{"formula": "NaC", "sg": "Immm", "case": "(010) surface, 13.5 Å film", "xc": "r2SCAN", "surface energy [J/m²]": 0.6}
{"formula": "(110)-oriented ZnRu2W surface", "sg": "P4/mmm", "case": "4.3 Å slab", "xc": "vdW-DF3-opt1", "remark": "doubtful: it includes the strain energy of another functional's geometry", "surface energy [J/m²]": 2.5}
{"formula": "(11-20)-oriented CuLaS2 surface", "sg": "P3m1", "case": "6.1 Å slab", "xc": "PBEsol", "surface energy [J/m²]": 0.6}
{"formula": "(100)-oriented ZnAgPO4 surface", "sg": "I-4", "case": "7.7 Å slab", "xc": "LDA", "remark": "doubtful: it includes the strain energy of another functional's geometry", "surface energy [J/m²]": 0.7}
{"formula": "Ta4Mo3", "sg": "R-3m", "case": "(0001) surface, 19.6 Å film", "xc": "r2SCAN-L", "surface energy [J/m²]": 2.8}
{"formula": "Ti2NbAl9", "sg": "Immm", "case": "(001) surface, 5.7 Å film", "xc": "HSE06", "remark": "doubtful: it includes the strain energy of another functional's geometry", "surface energy [J/m²]": 2.0}
{"formula": "YRh2Bi2", "sg": "Pmmn", "case": "(010) surface, 9.5 Å film", "xc": "r2SCAN", "surface energy [J/m²]": 0.8}
{"formula": "(010)-oriented Ga surface", "sg": "Cmcm", "case": "4.0 Å slab", "observed": "Ga (Cmce): mean surface energy 0.767 J/m² (283 to 293 K)", "xc": "PBEsol", "surface energy [J/m²]": 0.8}
{"formula": "(100)-oriented Cu2Y3 surface", "sg": "Cmmm", "case": "6.6 Å slab", "xc": "r2SCAN", "surface energy [J/m²]": 1.2}
{"formula": "(11-20)-oriented Zn2Hg2MgTe5 surface", "sg": "R3m", "case": "8.9 Å slab", "xc": "r2SCAN+SOC", "remark": "doubtful: it includes the strain energy of another functional's geometry", "surface energy [J/m²]": 0.2}
{"formula": "(010)-oriented FeNbGe surface", "sg": "Pnma", "case": "3.8 Å slab", "xc": "r2SCAN+rVV10", "remark": "doubtful: it includes the strain energy of another functional's geometry", "surface energy [J/m²]": 2.4}
{"formula": "(010)-oriented Al5Cu4Co surface", "sg": "C2/m", "case": "8.0 Å slab", "xc": "r2SCAN", "surface energy [J/m²]": 1.6}
{"formula": "(101)-oriented AuPtCa4 surface", "sg": "P4/mmm", "case": "12.1 Å slab", "xc": "PET-OMat-S (machine-learned potential)", "surface energy [J/m²]": 0.4}
{"formula": "(10-11)-oriented RbBS2 surface", "sg": "R-3c", "case": "11.2 Å slab", "xc": "HISS+SOC", "remark": "doubtful: it includes the strain energy of another functional's geometry", "surface energy [J/m²]": 0.1}
{"formula": "Na3Ba3As2Bi", "sg": "P-62m", "case": "(10-10) surface, 7.1 Å film", "xc": "PBEsol", "surface energy [J/m²]": 0.6}
{"formula": "(101)-oriented CoTa4Si surface", "sg": "P4/mcc", "case": "5.8 Å slab", "xc": "r2SCAN", "surface energy [J/m²]": 2.9}
{"formula": "(010)-oriented ordered AlAs0.5Sb0.5 surface", "sg": "Amm2", "case": "8.1 Å slab", "xc": "N12-SX", "remark": "doubtful: it includes the strain energy of another functional's geometry", "surface energy [J/m²]": 0.6}
{"formula": "(100)-oriented NbTiHf2N4 surface", "sg": "I-4m2", "case": "8.8 Å slab", "xc": "PBEsol", "surface energy [J/m²]": 1.6}
{"formula": "HfPdCuIn", "sg": "F-43m", "case": "(110) surface, 6.8 Å film", "xc": "PBEsol", "surface energy [J/m²]": 1.7}
{"formula": "(100)-oriented Ba3SiCl2 surface", "sg": "Immm", "case": "4.7 Å slab", "xc": "PET-OMAD-S+D3(BJ) (machine-learned potential)", "surface energy [J/m²]": 0.6}
{"formula": "(100)-oriented Al4RhIr3 surface", "sg": "I4/mmm", "case": "10.6 Å slab", "xc": "PET-OMAD-S (machine-learned potential)", "surface energy [J/m²]": 2.0}
{"formula": "(001)-oriented Ir4LaGe6 surface", "sg": "I-42m", "case": "8.9 Å slab", "xc": "LDA", "remark": "doubtful: it includes the strain energy of another functional's geometry", "surface energy [J/m²]": 1.4}
{"formula": "(11-20)-oriented PbFrCO3F surface", "sg": "P-6m2", "case": "5.4 Å slab", "xc": "r2SCAN+rVV10", "surface energy [J/m²]": 0.3}
{"formula": "Ti3C2O", "sg": "C2/m", "case": "(010) surface, 4.5 Å film", "xc": "CHGNet 0.3.0 (machine-learned potential)", "surface energy [J/m²]": 1.7}